Simulation summary

fluorine-terminated silicon (100) in the 2×1 reconstruction (one F at each end of every dimer), one impact of a neutral 5 eV Cl atom, incident along the normal, on a line that passes 1.31 Å from Si 2.5 Å below the top and 0.63 Å from Si 3.9 Å below the top, slab at 0 K, depths below the host's highest atom, negative above it by r2SCAN molecular dynamics (remark: the total energy wasn't well conserved; one trajectory, not a mean) -> gain in potential energy (at 73.8 fs) -0.78 eV, gain in potential energy (at 86.4 fs) 1.00 eV, gain in potential energy (at 97.7 fs) 2.35 eV, gain in potential energy (at 106.5 fs) 2.71 eV, gain in potential energy (at 175.5 fs) 2.34 eV, gain in potential energy (at 229.5 fs) 1.24 eV
bare (100) face of W, one impact of a neutral 25 eV He atom, incident at 90° to the surface plane, undeflected path 1.36 and 1.23 Å from W atoms at the top and 1.5 Å below it, respectively, target temperature 0 K, depth increasing inward from the highest host atom by r2SCAN molecular dynamics (remark: one trajectory, not a mean) -> gain in potential energy (at 12.2 fs) 8.21 eV, gain in potential energy (at 14.7 fs) 12.33 eV, gain in potential energy (at 19.1 fs) 16.01 eV, gain in potential energy (at 27.4 fs) 7.58 eV, gain in potential energy (at 42.1 fs) 10.28 eV, gain in potential energy (at 54.6 fs) 10.60 eV